## orthorhombic MnCoCuGe$_{2}$ (#51)
r²SCAN results
volume per atom: 13.5 Å³ per atom

## chalcopyrite CuGaTe$_{2}$
HSE06 results
volume per atom: 27.6 Å³ per atom

## rhombohedral ordered MgTe$_{0.5}$Se$_{0.5}$ (#160)
HSEsol results
volume per atom: 29.3 Å³ per atom

## tetragonal ZrNbN (#129)
r²SCAN results
volume per atom: 14.4 Å³ per atom